Calculated properties

tetragonal ordered Hg0.5Zn0.5Se (I-42d, No. 122) by r2SCAN+rVV10 -> volume 25.4 Å³/atom
monoclinic LuSe2 (C2/m, No. 12) by r²SCAN -> magnetic moment 0.00 μB/atom
perovskite strontium hafnium sulfide (Pnma, No. 62) by r²SCAN -> density-of-states mass of the electrons 1.03 mₑ, density-of-states mass of the holes 0.81 mₑ, electrons' least distance to the next band, among the states near their edge 0.00 eV, electron mass in the lightest direction 0.35 mₑ, electron mass in the heaviest direction 0.58 mₑ, distance from the electrons' edge to the other spin's 0.00 eV
monoclinic Hf2Te (C2/m, No. 12) by r2SCAN+rVV10 -> density 11.32 g/cm³, energy above competing phases 10 meV/atom, cohesive energy 5.87 eV/atom, states at Fermi level 0.61 per eV per atom
tetragonal BiAl2P (I-42d, No. 122) by r2SCAN+rVV10 -> lattice thermal conductivity along a at 300 K by the Boltzmann equation in r2SCAN 24.12 W/(m K), lattice thermal conductivity along b at 300 K by the Boltzmann equation in r2SCAN 24.12 W/(m K), lattice thermal conductivity along c at 300 K by the Boltzmann equation in r2SCAN 20.39 W/(m K), free path beyond which half of the heat is carried at 300 K by the Boltzmann equation in r2SCAN 743.7 nm, mean lattice thermal conductivity with one isotope of each element at 300 K by the Boltzmann equation in r2SCAN 22.88 W/(m K), share of the heat-carrying phonons' scattering that is by four-phonon collisions at 300 K by the Boltzmann equation in r2SCAN 9.4 %
orthorhombic BCTSe (BaCu2SnSe4) (Ama2, No. 40) by r2SCAN+rVV10 -> magnetic moment 0.00 μB/atom
Mn2Ge3O8 (C2/m) by r2SCAN+U -> largest atomic moment 4.19 μB, magnetisation 0.00 T, lead of parallel spins over the best other order -3 meV per magnetic atom
TiSnO4 (Cmmm) by r2SCAN+U -> formation energy -2.62 eV/atom
trigonal Tm2O2CN2 (P-3m1, No. 164) by r2SCAN+rVV10 (remark: 4f moments left out) -> magnetic moment 0.00 μB/atom
Ta3Se2 (I4/mmm) by rev-vdW-DF2 -> formation energy -0.50 eV/atom
orthorhombic Sc2SbS(110) surface (Pnma, No. 62) by r2SCAN+rVV10 -> work function 3.03 eV
orthorhombic Cu2Sc (Imma, No. 74) by anisotropic Eliashberg theory in r2SCAN -> superconducting temperature by anisotropic Eliashberg theory in r2SCAN, with any correction for spin-orbit coupling 1.4 K